DFT results

chlorine substituted on a Si site at the CSL interface between C54-type TiSi2(001) and N-terminated wurtzite AlN(000-1), substituting on the most compressed Si site, one solute atom per 0.79 nm², matched at 4:9 surface cells, rotated by 0.1°, AlN strained by 2.5% and 1.9%, with a the shortest axis and c the longest by r²SCAN (remark: not checked against measurements; an idealized interface, with no sites tried inside the AlN) → segregation energy E_seg (zero: solute substituting in bulk TiSi2, negative: bound) -0.22 eV
Si→As substitution at the coincident-site-lattice interface of C54 TiSi2(001) and TiN(111) with N termination, one solute atom per 1.38 nm², matched at 7:19 surface cells, rotated by 4.2°, TiN strained by -3.1% and -3.6%, with a the shortest axis and c the longest by GGA-PBEsol (remark: not checked against measurements; an idealized interface, with no sites tried inside the TiN) → min E_seg vs. substitutional solute in bulk TiSi2 (E_seg < 0: segregation favored) -0.21 eV
Mn substituting for Ti at the coincidence interface of C54 TiSi2(001) with Ta-terminated WC-type TaN(0001), one solute atom per 1.38 nm², matched at 7:19 surface cells, rotated by 4.2°, TaN strained by -1.2% and -1.8%, with a the shortest axis and c the longest by r²SCAN (remark: not checked against measurements; an idealized interface, with no sites tried inside the TaN; the host has moments that may be an artifact) → min E_seg vs. substitutional solute in bulk TiSi2 (E_seg < 0: segregation favored) -0.78 eV
Ru substituting for Ti at the coincidence interface of C54 TiSi2(001) with Ru(0001), substituting on the most compressed Ti site, one solute atom per 0.79 nm², matched at 1:3 surface cells, rotated by 29.9°, Ru strained by 2% and 1.4%, with a the shortest axis and c the longest by r²SCAN (remark: not checked against measurements; an idealized interface, with no sites tried inside the Ru) → segregation energy E_seg (zero: solute substituting in bulk TiSi2, negative: bound) -0.38 eV
Ru substituting for Si at the coincidence interface of C54 TiSi2(001) with bcc Ta(110), substituting on the most compressed Si site, one solute atom per 1.18 nm², matched at 6:15 surface cells, rotated by 10.7°, Ta strained by 1.6% and 0.2%, with a the shortest axis and c the longest by r²SCAN (remark: not checked against measurements; an idealized interface, with no sites tried inside the Ta) → segregation energy E_seg (zero: solute substituting in bulk TiSi2, negative: bound) -1.61 eV
Si→P substitution at the coincident-site-lattice interface of C54 TiSi2(001) and two-layer graphene, substituting for Si 1.7 Å from the interface plane, one solute atom per 0.59 nm², matched at 1:4 surface cells, rotated by 0.1°, graphene strained by -2.8% and -3.4%, with a the shortest axis and c the longest by r2SCAN+rVV10 (remark: not checked against measurements; an idealized interface, with no sites tried inside the graphene) → segregation energy E_seg (zero: solute substituting in bulk TiSi2, negative: bound) -0.30 eV
Mg substituting for Ti at the (131) twin boundary in C54 TiSi2, one solute atom per 0.73 nm², with a the shortest axis and c the longest by r²SCAN (remark: not checked against measurements) → min E_seg vs. substitutional solute in bulk TiSi2 (E_seg < 0: segregation favored) -0.50 eV
Ta substituting for Ti at the coincidence interface of C54 TiSi2(001) with Si-terminated 3C-SiC(111), substituting for Ti 0.8 Å from the interface plane, one solute atom per 0.59 nm², matched at 3:7 surface cells, rotated by 10.7°, SiC strained by 1.6% and 1%, with a the shortest axis and c the longest by r²SCAN (remark: not checked against measurements; an idealized interface, with no sites tried inside the SiC) → segregation energy E_seg (zero: solute substituting in bulk TiSi2, negative: bound) 0.54 eV